- Ge2Ir7La3 (space group No. 166): r2SCAN meta-GGA lightness (L*) 83, a* (CIELAB colour) 0.00, yellowness (b*) 7, CIELAB chroma C* 7
- Tl3BiPo (space group P21/m): r2SCAN+rVV10 lightness (L*) 80, a* (CIELAB colour) 1, yellowness (b*) -2, CIELAB chroma C* 2
- Al2Ca3Si2 (space group No. 71): r2SCAN meta-GGA lightness (L*) 72, a* (CIELAB colour) -1, yellowness (b*) 0.00, CIELAB chroma C* 1
- InLaNi2 (space group No. 51): r2SCAN meta-GGA lightness (L*) 79, a* (CIELAB colour) -2, yellowness (b*) 1, CIELAB chroma C* 3
- CNbSnTi (space group No. 186): r2SCAN meta-GGA lightness (L*) 73, a* (CIELAB colour) 1, yellowness (b*) -5, CIELAB chroma C* 5
- Cu3Ni9Ta4 (space group No. 25): r2SCAN meta-GGA lightness (L*) 78, a* (CIELAB colour) 0.00, yellowness (b*) -2, CIELAB chroma C* 2
- Ca2MgSi4Zn3 (space group No. 115): r2SCAN meta-GGA lightness (L*) 74, a* (CIELAB colour) 2, yellowness (b*) -7, CIELAB chroma C* 8
- Ni2Rh4GaAl (space group P4/mmm): r2SCAN meta-GGA lightness (L*) 84, a* (CIELAB colour) 1, yellowness (b*) 3, CIELAB chroma C* 3